DFT results

[RPBE at r2SCAN's lattice] beta-Ga2O3 in C2/m, C on O's site next to Si on Ga's site, charge 0, at a 3-fold site of O and a 4-fold site of Ga, C1 symmetry: average Si–O bond length over 3 bonds to the defect Si = 1.681 Å, C–Si bond length at the defect = 1.770 Å
[HSE06 at r2SCAN's lattice] theta-Al2O3 in C2/m, Si on Al's site next to a vacancy of O, charge +1, at a 3-fold site of O, C1 symmetry: average Si–O bond length over 3 bonds to the defect Si = 1.697 Å
[HSE06 at r2SCAN's lattice] monoclinic ZrO2 in P21/c, Sc on Zr's site next to Si on Zr's site, charge -1, C1 symmetry: average Si–O bond length over 3 bonds to the defect Si = 1.645 Å